RPBE+D3 gives a sheet of Sb2O2BrI (P4mm) (1 layer) an effective mass of electrons of 0.21 m₀. PBE+D3(BJ) gives a 2D sheet of ordered SnS1.5Se0.5 (Cm, No. 8) (1-layer-thick film) (remark: doubtful) an effective mass of electrons of 0.36 m₀.